Computed values

[DFT-LDA] HgAg2GeTe2S2 (C2) (remark: doubtful: it includes the strain energy of another functional's geometry): ΔHf = -0.11 eV atom⁻¹
[r2SCAN meta-GGA] NbTaTi3 (C2/m): ΔHf = 0.06 eV atom⁻¹
[HSE06 hybrid DFT] CrW2TiN2 (P4mm) (remark: doubtful: it includes the strain energy of another functional's geometry): ΔHf = -0.51 eV atom⁻¹
[HSE06 hybrid DFT] MoCa2N3 (P-1): ΔHf = -0.91 eV atom⁻¹